Formula; Symmetry; Theory; E_form [eV atom⁻¹]
MgZn2SeTeS; Cm; r²SCAN; -0.95